PbCrPaO6 (space group P312) was studied in r2SCAN meta-GGA, where its magnetization M equals 0.0 μ_B/atom.
Within r2SCAN+U, CuGaLaO5Sr (space group Cc, monoclinic) is found to have a mean Bader charge on strontium atoms of 1.62 e, a mean Bader charge on lanthanum atoms of 2.15 e, a mean Bader charge on copper atoms of 1.14 e, a mean Bader charge on gallium atoms of 1.85 e and a mean Bader charge on oxygen atoms of -1.35 e.
GaPtSr (space group Pnma, orthorhombic) was studied in r2SCAN meta-GGA, where its d_NN(Pt–Ga) equals 2.66 Å and its d_NN(Sr–Pt) equals 3.12 Å.
Within r2SCAN meta-GGA, La12Ni6Sn (space group Im-3, cubic) is found to have a heat of formation of -0.3 eV per atom.
CoMgZn2 (space group I4/mmm, tetragonal) was studied in r2SCAN meta-GGA, where its V/N equals 14 Å³ per atom.
Within r2SCAN shifted to the HSE06 gap, Ba2Cu3O8Pb2Y (space group P222_1, orthorhombic) is found to have an index of refraction for a-polarized light (589 nm) of 2.73, an index of refraction along b at a wavelength of 589 nm of 2.47 and a n (E ∥ c, λ = 589 nm) of 2.74.
Fe4OF7 (space group P21) was studied in r2SCAN+U, where its largest local spin moment inside an integration sphere equals 3.82 μB and its altermagnetic stabilisation energy, min E_other − min E_AM equals -2.6 meV per magnetic atom.
Ag2Br9NpRb3 (space group P-3m1, trigonal) was studied in r2SCAN+U, where its Rb 4p electron count per atom (filled states) equals 6.0, its mean energy of the filled rubidium 4p states measured from the valence band edge equals -10.75 eV, its Ag 4d electron count per atom (filled states) equals 9.9, its mean energy of the filled silver 4d states measured from the valence band edge equals -2.59 eV, its Np 6d electron count per atom (filled states) equals 2.2 and its Np 5f electron count per atom (filled states) equals 3.9.